Computed values

Fe_5 on TiN(111):O, with O in all sites of the next N layer, lowest heaped or upright form | r²SCAN+rVV10 (remark: an idealized termination) | minimum Fe–Fe distance within the cluster: 2.29 Å | distance to the nearest surface O atom: 2.04 Å | Bader charge transfer from the cluster to the support (positive when the cluster loses electrons): 2.76 e | net spin magnetisation of the cluster by Hirshfeld partitioning: 16.8 μ_B | metal–support adhesion energy of the whole cluster, with the free cluster held in its adsorbed shape (positive if bound): 5.45 eV